Ru6Ta5Ti (P2/m, monoclinic)
functional: MACE-MPA-0 (machine-learned potential)
formation energy: -0.43 eV per atom

Zn2Hg3PbS6 (P3m1, trigonal)
functional: PBE
formation energy: -0.34 eV per atom

Ag2Se (Fm-3m)
functional: PW91
formation energy: -0.02 eV per atom
observed: Ag2Se (P212121): formation enthalpy = -9 kcal/mol, or -0.13 eV/atom (298 K)

monoclinic ZrO2 (P21/c)
functional: LDA
remark: doubtful: it includes the strain energy of another functional's geometry
formation energy: -3.83 eV per atom
observed: formation enthalpy = -1100.6 kJ/mol, or -3.8023 eV/atom (monoclinic, 298 K)

Cd7Pd (Pmm2, orthorhombic)
functional: PET-OMAD-S (machine-learned potential)
formation energy: -0.12 eV per atom

Pd3CoSiGe3 (Pm, monoclinic)
functional: PBEsol
formation energy: -0.49 eV per atom

WC-type tantalum(IV) carbide
functional: PBEsol
formation energy: -0.24 eV per atom
observed: TaC (Fm-3m): formation enthalpy = -35 kcal/mol (298 K)

Zr3LaSi4 (Pm, monoclinic)
functional: PET-MAD-S 1.6 (machine-learned potential)
formation energy: -0.83 eV per atom

SnCuO2 (P4mm)
functional: LDA
remark: doubtful: it includes the strain energy of another functional's geometry
formation energy: -1.01 eV per atom

SnKCsF6 (P3m1, trigonal)
functional: PBEsol
formation energy: -2.76 eV per atom

dinickel silicide (Ni2Si) (P-62m, hexagonal)
functional: PET-OMat-S (machine-learned potential)
formation energy: -0.54 eV per atom
observed: Ni2Si (Pnma): formation enthalpy = -140.7 kJ/mol (298 K)

bismuth antimonide (BiSb) (Fm-3m, cubic)
functional: LDA
formation energy: 0.02 eV per atom